compound; space group; system; theory; ω_log (r2SCAN, with any SOC correction) [meV]; London magnetic penetration depth of the defect-free crystal (r2SCAN plus any SOC correction) [nm]; clean-limit coherence length (r2SCAN, with any SOC correction) [nm]; r2SCAN Fermi-surface spread of the superconducting gap Δ_k, including any spin-orbit correction [%]; electron–phonon coupling constant times mean square phonon energy (r2SCAN, including any spin–orbit correction) [meV²]
orthorhombic La2PdCu3; Imm2, no. 44; spin-orbit: if heavy; DFT (r2SCAN); 8.6; 56; 265; 33; 72